| Formula | Space group | Case | Theory | Remark | Result |
|---|---|---|---|---|---|
| monoclinic WO3 | P2_1/c | (001) in-plane biaxial strain of -1% | CHGNet 0.3.0 (machine-learned potential) | doubtful | E(ε) − E(0) 2.237 meV/atom; mean in-plane stress (negative in compression) -3.099 GPa |
| 2H-SiGe | - | (0001) in-plane biaxial strain of +4.5% | SCAN | - | E(ε) − E(0) 51.38 meV/atom; mean in-plane stress (negative in compression) 8.280 GPa |
| CdI2-type MgBr2 | - | (0001) in-plane biaxial strain of +0.5% | PET-OMat-S+D3(BJ) (machine-learned potential) | - | E(ε) − E(0) 0.340 meV/atom; mean in-plane stress (negative in compression) 0.405 GPa |
| tantalum niobium silicide Ta5Nb5Si6 | I-4 | (001) in-plane biaxial strain of +1.6% | MACE-MPA-0 (machine-learned potential) | - | E(ε) − E(0) 10.23 meV/atom; mean in-plane stress (negative in compression) 6.234 GPa |
| gray selenium (Se) | - | (10-10) in-plane biaxial strain of -1.2% | PBE+D3 | - | E(ε) − E(0) 1.343 meV/atom; mean in-plane stress (negative in compression) -0.699 GPa |
| LaBN2 | P-1 | -1.5% biaxial strain in the (010) plane | MACE-MPA-0 (machine-learned potential) | - | E(ε) − E(0) 4.292 meV/atom; mean in-plane stress (negative in compression) -3.589 GPa |
| α-GeTe | R3m | +1.5% biaxial strain in the (0001) plane | DFT (LDA) | - | E(ε) − E(0) 3.561 meV/atom; mean in-plane stress (negative in compression) 1.569 GPa |
| GeSi2N4 | Imma | (001) in-plane biaxial strain of +1.6% | SevenNet-l3i5 (machine-learned potential) | - | E(ε) − E(0) 6.773 meV/atom; mean in-plane stress (negative in compression) 7.355 GPa |
| silver arsenide Ag3As | Pmm2 | (001)-plane biaxial strain: +2%, cell clamped out of plane | PET-MAD-S 1.6 (machine-learned potential) | - | E(ε) − E(0) 8.339 meV/atom; mean in-plane stress (negative in compression) 3.632 GPa |
| TiSn3Se8 | P-3m1 | +2% uniaxial strain along [1-100], other dimensions held | MACE-MPA-0+D3(BJ) (machine-learned potential) | - | E(ε) − E(0) 2.886 meV/atom; uniaxial tensile stress (negative in compression) 1.828 GPa |
| Co-Ag-Cu compound CoAg2Cu | P-6m2 | (0001) in-plane biaxial strain of +0.5% | PET-OMat-S (machine-learned potential) | - | E(ε) − E(0) 0.475 meV/atom; mean in-plane stress (negative in compression) 1.015 GPa |
| Mn-Fe-Pt compound MnFePt | Fmm2 | under uniaxial strain of -4.5% in the [001] direction | DFT-PBE | doubtful | E(ε) − E(0) 12.29 meV/atom |
| Sn4S5Se3 | Cm | (001)-plane biaxial strain: -1.5%, cell clamped out of plane | PET-OMat-S (machine-learned potential) | - | E(ε) − E(0) 3.395 meV/atom; mean in-plane stress (negative in compression) -1.491 GPa |
| titanium ruthenium oxide TiRuO3 | R3c | under uniaxial strain of +1% in the [0001] direction | DFT-PBEsol | - | E(ε) − E(0) 0.584 meV/atom; uniaxial tensile stress (negative in compression) 1.911 GPa |
| C | - | sheet, +1% uniaxial strain in its plane, at right angles to a shortest lattice vector | PET-OMAD-S (machine-learned potential) | - | E(ε) − E(0) 2.691 meV/atom; 2D uniaxial stress σ (positive in tension) 3.276 N/m |
| NaH2AlCO5 | Imma | under uniaxial strain of -2% in the [001] direction | PET-OMat-S (machine-learned potential) | - | E(ε) − E(0) 0.851 meV/atom; uniaxial tensile stress (negative in compression) -1.381 GPa |
| In4PAs2Sb | Amm2 | under uniaxial strain of +0.8% in the [010] direction | GFN1-xTB (tight binding) | - | E(ε) − E(0) 0.171 meV/atom; uniaxial tensile stress (negative in compression) 0.243 GPa |
| rock-salt PbSe | Fm-3m | +0.8% biaxial strain in the (110) plane | PET-OMat-S (machine-learned potential) | - | E(ε) − E(0) 0.952 meV/atom; mean in-plane stress (negative in compression) 0.619 GPa |
| cubic InAs | F-43m | under +2.25% shear between [001] and [110] | PET-OMat-S (machine-learned potential) | - | E(ε) − E(0) 1.612 meV/atom; shear stress 0.773 GPa |
| GaBP2 | R3m | (0001)-plane biaxial strain: +2%, cell clamped out of plane | DFT-PBE | - | E(ε) − E(0) 9.309 meV/atom; mean in-plane stress (negative in compression) 4.482 GPa |
| Ag-In compound AgIn | Pm | (001)-plane biaxial strain: +1.6%, cell clamped out of plane | DFT-PBEsol | - | E(ε) − E(0) 4.851 meV/atom; mean in-plane stress (negative in compression) 2.328 GPa |
| Cs2SnBrClI4 | I4mm | (001) in-plane biaxial strain of -1.5% | DFT (r2SCAN) | - | E(ε) − E(0) 1.176 meV/atom; mean in-plane stress (negative in compression) -0.281 GPa |
| titanium niobium oxide TiNbO4 | I-4m2 | under uniaxial strain of +1.6% in the [110] direction | DFT (LDA) | doubtful | E(ε) − E(0) 1.296 meV/atom; uniaxial tensile stress (negative in compression) 2.395 GPa |
| tantalum oxide Ta2O5 | C2/m | (001) in-plane biaxial strain of -1% | DFT (LDA) | - | E(ε) − E(0) 3.892 meV/atom; mean in-plane stress (negative in compression) -4.370 GPa |
| w-BN | P63mc | +2.4% biaxial strain in the (0001) plane | DFT (r2SCAN) | - | E(ε) − E(0) 21.60 meV/atom; mean in-plane stress (negative in compression) 23.69 GPa |
| rhombohedral BaTiO3 | R3m | [0001] axis strained by +3%, remaining dimensions unchanged | SevenNet-0 (machine-learned potential) | - | E(ε) − E(0) 6.204 meV/atom; uniaxial tensile stress (negative in compression) 4.678 GPa |
| W-Mo compound WMo3 | P2/m | under uniaxial strain of -1.2% in the [001] direction | DFT-PBEsol | doubtful | E(ε) − E(0) 2.533 meV/atom |
| zinc sulfide ZnS | P3m1 | (0001) in-plane biaxial strain of +2.4% | Stillinger-Weber (force field) | - | E(ε) − E(0) 6.617 meV/atom; mean in-plane stress (negative in compression) 2.320 GPa |
| strontium barium fluoride SrBa2F6 | P-3m1 | under +2.25% shear between [0001] and [11-20] | rev-vdW-DF2 | doubtful: it includes the strain energy of another functional's geometry | E(ε) − E(0) 0.829 meV/atom |
| Si3Ge2Sn | P3m1 | (10-10) in-plane biaxial strain of +2.4% | GFN1-xTB (tight binding) | - | E(ε) − E(0) 11.19 meV/atom; mean in-plane stress (negative in compression) 2.958 GPa |
| SnSiO4 | Cmmm | (010) in-plane biaxial strain of +1.5% | DFT (r2SCAN) | - | E(ε) − E(0) 9.830 meV/atom; mean in-plane stress (negative in compression) 10.63 GPa |
| titanium carbide Ti2C | Fd-3m | (110) in-plane biaxial strain of +1.6% | PET-MAD-S 1.6 (machine-learned potential) | - | E(ε) − E(0) 6.381 meV/atom; mean in-plane stress (negative in compression) 4.693 GPa |